Calculated properties

Cs₂F₃H₃Pt [Fmm2], (110) surface, 12.4 Å slab; DFT-LDA; conduction band minimum below the vacuum level 3.33 eV
MgN₂Si [R3m], (112̄0) surface, 6.2 Å slab; GGA-PBEsol; surface formation energy 1.15 J m⁻²
MoS₂, molybdenum-site iron (Fe_Mo) in a sheet, site fraction 1/12; GGA-PBEsol; M_tot per cell 2 Bohr magnetons; maximum site-projected spin moment 1.184 Bohr magnetons
VS [Pnma], (001) surface, 11.4 Å film; GGA-PBE; electronic density of states near the Fermi level (within about 0.2 eV) 0.839 states/eV per atom
PtSeTe [P3̄m1], (112̄0) surface, 3.9 Å slab; GGA-PBE; conduction band minimum below the vacuum level 4.44 eV
GdZnSi [P-6m2], (11-20) surface, 8.2 Å film; GGA-PBEsol; workfunction 4.01 eV
ordered CdS₀.₅Se₀.₅ [P3m1], sulfur-site phosphorus (P_S), site fraction 1/9; HSE (remark: doubtful: the step to a band edge, which was taken from another method's bands, may not hold here); calculated occupied-unoccupied gap 0.118 eV
Ni₃Pt₂, (100) thin film, approximately 8 Å thick, {211} in cubic notation, with palladium replacing the outermost platinum; GGA-PBE; electronic density of states near the Fermi level (within about 0.2 eV) 1.639 states/eV per atom; near-E_F spin polarization -77.43 %; maximum site-projected spin moment 0.908 Bohr magnetons
AsGa, (110) surface, 22.0 Å slab; AM05; conduction band minimum below the vacuum level 3.97 eV [experimental value: electron affinity = 4.07 eV (single crystal, (110) face, photoelectric threshold minus gap)]
In3GaTeSe3 [P3m1], neutral Se interstitial, 32-atom cell, from the pure elements; PET-OMat-S+D3(BJ) (machine-learned potential); defect formation enthalpy ΔH_f 1.45 eV
CrSi₆Ti₂ [C222], (001) surface, 19.3 Å slab; PET-OMat-S (machine-learned potential); surface formation energy 1.65 J m⁻²
NbPSe [Immm], (001) surface, 6.2 Å film; DFT-LDA (remark: doubtful: it includes the strain energy of another functional's geometry); surface formation energy 1.38 J m⁻²
ordered In₀.₅Ga₀.₅Se₀.₅Te₀.₅ [R3m]; PBE+D3(BJ) (remark: without LO-TO splitting); highest phonon wavenumber at q = 0 (without LO–TO splitting) 250 cm⁻¹
C₆Nb₅Si [P31m]; MACE-MPA-0 (machine-learned potential); formation enthalpy -0.21 eV per atom
ordered Sn₀.₅Si₀.₅O₂ [P2₁2₁2], (010) surface, 9.8 Å slab; PBE0@PBE; conduction band minimum below the vacuum level 4.36 eV
CSc₂Se [R3̄m], (112̄0) surface, 5.3 Å slab; revPBE; conduction band minimum below the vacuum level 3.17 eV
ordered In₀.₂₅Ga₀.₅Al₀.₂₅Sb [Pmm2], neutral vacancy on the antimony sublattice (V_Sb) (next to 2 Al and 2 Ga), supercell size: 32 atoms, reference: pure elements; r²SCAN (remark: doubtful: it includes the strain energy of another functional's geometry); defect formation enthalpy ΔH_f 3.53 eV
AsSbSrZn₂ [P3m1]; GGA-PBEsol; cell parameter a 4.337 angstrom; c 7.416 angstrom; ρ_calc 5.706 g/cm^3; average nearest-neighbor distance ⟨d_NN⟩ 2.705 angstrom; mean separation ⟨d⟩ between arsenic and its 4 closest neighbors 2.591 angstrom
TaNbAl6 [C2/m], Zn substituting for Al (next to 8 Al, 1 Nb and 3 Ta), 1 in 18; revPBE (remark: doubtful: it includes the strain energy of another functional's geometry); substitution energy E_sub 0.34 eV
AsGa₃P₂ [Imm2], (010) surface, 17.5 Å slab; HSE06@PBE; calculated smallest valence-to-conduction band gap at the same k-point 2.203 eV
H₂Pd₂Th [P6/mmm], (112̄0) surface, 6.9 Å slab; GGA-PBEsol; surface formation energy 1.34 J m⁻²
Al₂AsGaSb₂ [P1], neutral vacancy on the aluminum sublattice (V_Al) (site 1 of 4), supercell size: 24 atoms, reference: pure elements; MACE-MPA-0 (machine-learned potential); defect formation enthalpy ΔH_f 1.45 eV
In2GaSbAs2 [P3m1], (11-20) surface, 8.8 Å film; PBE+D3(BJ) (remark: doubtful: it includes the strain energy of another functional's geometry); surface formation energy 0.62 J m⁻²
SrTe, (001) thin film, ~13 Å thick, outermost Sr replaced by Ba; r²SCAN; average nearest-neighbor distance ⟨d_NN⟩ 3.352 angstrom; thickness between the outermost atoms 10.28 angstrom; distance from a substituted site to the nearest host atom in the film 3.352 angstrom
CoNi₄Si₄Ti₃ [Pm], neutral vacancy on the nickel sublattice (V_Ni) (site 3 of 4), simulation box of 24 atoms; GGA-PBEsol; electronic density of states near the Fermi level (within about 0.4 eV) 0.742 states/eV per atom
C₂WZr [P6̄m2]; GGA-PBEsol (remark: without LO-TO splitting); highest phonon wavenumber at q = 0 (without LO–TO splitting) 747 cm⁻¹
ordered Zr₀.₅Ti₀.₅O₂ [P2₁/m]; r²SCAN; cell volume per atom 18.8 Å³/atom
C₃Hf₂Ti [Immm], (001) surface, 14.3 Å slab; GGA-PBE (remark: doubtful: it includes the strain energy of another functional's geometry); surface formation energy 3.63 J m⁻²
Ge₂Si₂TaW [Cm]; r²SCAN; mean separation ⟨d⟩ between tungsten and its 10 closest neighbors 2.691 angstrom; mean separation ⟨d⟩ between tantalum and its 10 closest neighbors 2.703 angstrom
Pb₃SSeTe [P3m1], (112̄0) surface, 8.9 Å slab; HSE06@PBE; calculated electronic band gap 1.73 eV
ordered Si₁.₅Ge₀.₅C [C2]; GGA-PBE; calculated largest spacing between adjacent energy levels near the Fermi level 0.492 eV; calculated occupied-unoccupied gap 0.492 eV
Pd₂Pt [P3̄m1], neutral vacancy on the palladium sublattice (V_Pd) (next to 6 Pd and 6 Pt), 24-atom host supercell, Pd-rich regime; PBE+D3(BJ)-ATM; defect formation enthalpy ΔH_f 1.19 eV